{"compound": "Ruddlesden-Popper Sr4Ti3O10", "system": "(001) film clamped to the lattice of LaNiO3, space group Cmce", "method": "r2SCAN+rVV10", "remark": "not checked against measurements; the Ruddlesden-Popper cell can't hold tilts that may lower it", "average Sr–ligand bond length [Å]": 2.669, "d_min of Sr bonds [Å]": 2.497, "Sr-site ECoN": 9.9, "largest deviation of Sr from its ideal lattice site [Å]": 0.05, "average Ti–ligand bond length [Å]": 1.934, "d_min of Ti bonds [Å]": 1.908}
{"compound": "Er-substituted SrZrO3 perovskite (2 Er replacing Zr, 1 O vacancy, 8-f.u. cell)", "system": "lowest arrangement found, stress-free, space group Pm", "method": "r2SCAN+rVV10", "remark": "not checked against measurements", "average Sr–ligand bond length [Å]": 2.652, "d_min of Sr bonds [Å]": 2.440, "Sr-site ECoN": 7.2, "largest deviation of Sr from its ideal lattice site [Å]": 0.30, "average Zr–ligand bond length [Å]": 2.103, "d_min of Zr bonds [Å]": 2.084}